First-principles data

crystal, case, method, remark, result
the reaction HCl* + O* → OH* + Cl* on Sc/Si-terminated ScSi(010) (axes c < a < b), -, harmonic transition-state theory on optB88-vdW//rev-vdW-DF2, "the same calculation in rev-vdW-DF2 missed its lab check on barriers; the program warned about an electronic state; only an estimate, as no saddle converged; a reactant or product has no intact minimum", "log10(k_rev/s⁻¹) at 300 °C, per site at unit coverages -7.7"
the reaction Ir(MeCp)(chd)* → Ir(cyclo[CH2CHCHCHCHCH])(MeCp)* + H* on Ir(211), "chd: 1,3-cyclohexadiene", harmonic transition-state theory on rev-vdW-DF2, this method missed its lab check on barriers; a pose with a barely broken bond is lower; DFT didn't follow the whole path, "log10(k_rev/s⁻¹) at 300 °C, per site at unit coverages -7.5"
bond scission of adsorbed BH2F that gives BH2* and F* on ruthenium (0001), -, harmonic transition-state theory on r²SCAN+rVV10//rev-vdW-DF2, the same calculation in rev-vdW-DF2 missed its lab check on barriers, "log10(k_rev/s⁻¹) at 300 °C, per site at unit coverages 8.4; log10 of the reactive sticking probability at 300 °C 0.0"
reaction Rh(C2H4)2(acac)* → Rh(CH3C(O)CHC(CH2)O)(C2H4)2* + H* on Rh(111), acac: acetylacetonate, harmonic transition-state theory on RPBE//rev-vdW-DF2, it probably has a faster way to split, "log10(k_rev/s⁻¹) at 300 °C, per site at unit coverages 5.5; log10 of the reactive sticking probability at 300 °C -15.0"
reaction Al(Me-amd)* → Al* + Me-amd* on Al-terminated θ-CuAl2(001) precovered with 8.2 N per nm², "1.46 nm² cell, Me-amd: N,N'-dimethylacetamidinate", harmonic transition-state theory on rev-vdW-DF2, "this method missed its lab check on clean surfaces' barriers; the surface itself rearranges; the layer rearranges into a higher form than its reference, and a lower one may exist; an adsorbed atom has sunk below the surface; the saddle has no imaginary mode on a rigid slab; the search may have missed a lower arrangement of the layer; may include a further rebuilding of the surface; the barrier may be too low, as DFT didn't follow the whole path; DFT didn't follow the whole path", "log10(k_rev/s⁻¹) at 300 °C, per site at unit coverages -0.1"
WOF2(a) → WF2(a) + O(a) on the Si-terminated (112) face of the tetragonal polymorph of WSi2, -, harmonic transition-state theory on rev-vdW-DF2, this method missed its lab check on barriers; the surface itself rearranges, "log10(k_rev/s⁻¹) at 300 °C, per site at unit coverages 3.6"
the reaction SiCl3OC(CH3)(CHC(CH3)(O))* → acac* + SiCl3* on Co/Si-terminated CoSi(100), acac: acetylacetonate, harmonic transition-state theory on RPBE//rev-vdW-DF2, "only an estimate, as no saddle converged", "log10(k_rev/s⁻¹) at 300 °C, per site at unit coverages -0.9; log10 of the reactive sticking probability at 300 °C -13.2"
Co(CO)2(NO)* → Co(CO)(NO)* + CO* on Si-terminated CoSi2(111), -, harmonic transition-state theory on r²SCAN+rVV10//rev-vdW-DF2, "the same calculation in rev-vdW-DF2 missed its lab check on barriers; no saddle, as the path falls straight to the products; a reactant or product has no intact minimum", "log10(k_rev/s⁻¹) at 300 °C, per site at unit coverages 4.5"